Calculated properties

Formula & Symmetry & Theory & Remark & Result \\
\hline
Ag2Cu & I4/mcm & SCAN & doubtful: it includes the strain energy of another functional's geometry & formation energy per atom 0.12 eV per atom \\
Zr$_3$NiAgCuAl$_3$ & P$\bar{6}$, No. 174 & EAM (force field) & without LO-TO splitting & maximum zone-center phonon frequency (no LO-TO splitting) 325 cm-1 \\
ordered Mg$_{0.5}$Cd$_{0.5}$I & P6$_3$/mmc, No. 194 & DD-r2SCANH & - & calculated energy band gap 2.56 eV \\
C15 HfV2 & Fd-3m & HSE & - & lowest zone-center optical phonon frequency (negative if imaginary) -221.2 cm-1 \\